Computed values

A-type La2O3, vanadium replacing lanthanum, overall spin moment 2 μB when the defect charge is 0, 3 μB when it is -1 by r²SCAN (remark: one vibration describes it poorly; the host also self-traps holes; such values missed their lab check) → emission FWHM at 0 K for hole capture in charge state -1 0.39 eV
a-GaZnO (Ga:Zn = 1:2), O atom (bonded to 3 Zn at 1.84 to 1.87 Å), quenched structure 3, no defects by LAK on r²SCAN geometries (remark: such values missed their lab check; a learned potential made the glass) → oxygen-17 quadrupolar coupling C_Q 4.44 MHz
hydroxylated m-ZrO2(001) at a bridging OH coverage of 7.5 nm⁻², surface O atom (bonded to 2 Zr, and to Hf of the adsorbate; 0.1 Å below the adsorbate-free surface's top heavy atom; one of 2 alike) beside the adsorbed product of the step O-H* + O-Hf(NEtMe)3* → (O)2Hf(NEtMe)2* + HNEtMe (earlier: Hf(NEtMe)4 binds at O-H and loses NEtMe as HNEtMe), adsorbate coverage of 0.93 per nm² by r²SCAN on r²SCAN+rVV10 geometries (remark: the product may have lower forms) → ground-state partial charge on O from Bader analysis -1.27 e, Bader charge on O in the core-hole state, including the charge of the hole -0.79 e, spread of the O 1s initial-state shifts across like atoms (highest minus lowest) 0.08 eV
first transition state in the aqueous cleavage of the Si-O bond of Si(CH2Cl)(CH3)2-OSiH3 (a cluster model of a silylated oxide or low-k film) by F⁻, 3 further explicit waters, etchant at 1 mol/L, associative path; at this point: Si-F forms by B3LYP-D4/C-PCM → Si–O(leaving group) distance 1.720 Å, unsigned wavenumber of the imaginary mode 87 cm^-1, Si-F distance (forming bond) 2.460 Å, ∠(incoming group···central atom–leaving group) 170 °
monoclinic HfO2 (P21/c, No. 14), barium-lithium pair (Ba_{Hf}–Li_{i}), q = -1 by r²SCAN → Bader charge of one O atom 0.9 Å from the defect center -1.33 e, Bader charge of one O atom 2.2 Å from the defect center -1.33 e, Bader charge of one O atom 2.4 Å from the defect center -1.33 e, Bader charge of one Hf atom 2.6 Å from the defect center 2.59 e, Bader charge of one O atom 2.7 Å from the defect center -1.28 e, Bader charge of one Hf atom 2.8 Å from the defect center 2.62 e
a-InGaO (In:Ga = 1:2), In atom (bonded to 5 O at 2.08 to 2.19 Å), quenched structure 3, no defects by LAK on r²SCAN geometries (remark: such values missed their lab check, which had only other elements; a learned potential made the glass) → ¹¹⁵In C_Q 204 MHz
hafnon (HfSiO4), tantalum interstitial (Ta_{i}) by r²SCAN with HSE06 band edges (remark: a lower state may be missing; spin-orbit coupling matters here, and is left out; less sure for a partly filled d or f shell; the host's gap may be too narrow) → (+/2+) charge transition level above the VBM 4.68 eV, (+/2+) charge transition level below the CBM 2.56 eV, (2-/-) charge transition level above the VBM 6.15 eV, (2-/-) charge transition level below the CBM 1.09 eV
Ni(CO)4 adsorbed on Ni/Si-terminated NiSi(111) precovered with 3.5 CH3 per nm², 1.16 nm² cell by rev-vdW-DF2 → net atoms-in-molecules (AIM) charge of the adsorbate -0.04 e, ΔΦ_ads 0.01 eV, maximum harmonic vibrational wavenumber of the adsorbate 2099 cm^-1